Gd<sub>2</sub>EuO<sub>3</sub> in Imm2, uniaxial [100] strain of +1.5%; DFT (PBE); longest Gd–neighbour distance in the first coordination sphere: 2.322 Å; mean strain normal to the load axis: -0.450 %